DFT results

| Compound | Case | Functional | Remark | Result |
|---|---|---|---|---|
| reconstructed bare β-Si3N4(0001) | one impact of a neutral 50 eV Ar atom, perpendicular impact 0.1 Å from the topmost atom (N), trajectory 0.10 Å from N at the top and 1.47 Å from Si at −0.6 Å relative to the top, substrate T = 0 K, depth referenced to the highest host atom, negative values above it | r2SCAN molecular dynamics | the slab is thin for this impact; one trajectory, not a mean | instantaneous depth of the bombarding particle 39 fs into the trajectory 0.49 Å; instantaneous depth of the bombarding particle 92.3 fs into the trajectory 1.25 Å; instantaneous depth of the bombarding particle 137 fs into the trajectory 0.44 Å; instantaneous depth of the bombarding particle 185.2 fs into the trajectory -1.36 Å; instantaneous depth of the bombarding particle 216.2 fs into the trajectory -2.63 Å |
| bare silicon (100) with p(2×2) dimer buckling | one impact of a neutral 50 eV Ar atom, incident at 55° from the normal, on a line that passes 1.52 Å from Si 0.7 Å below the top and 1.34 Å from Si 1.4 Å below the top, slab at 0 K, depths below the host's highest atom, negative above it | r2SCAN molecular dynamics | one trajectory, not a mean | instantaneous depth of the bombarding particle 290.8 fs into the trajectory -3.38 Å |
| bare Mo(110) surface | one impact of a neutral 25 eV Xe atom, incidence along the surface normal, impact parameter 0.87 Å with respect to first-layer Mo and 0.84 Å with respect to Mo at 2.1 Å depth, surface temperature 0 K, depth counted downward from the top host atom | r2SCAN molecular dynamics | one trajectory, not a mean | instantaneous depth of the bombarding particle 1.3 fs into the trajectory -4.52 Å; instantaneous depth of the bombarding particle 11.6 fs into the trajectory -3.90 Å; instantaneous depth of the bombarding particle 22.3 fs into the trajectory -3.25 Å; instantaneous depth of the bombarding particle 33 fs into the trajectory -2.60 Å; instantaneous depth of the bombarding particle 44 fs into the trajectory -1.95 Å; instantaneous depth of the bombarding particle 54.6 fs into the trajectory -1.46 Å |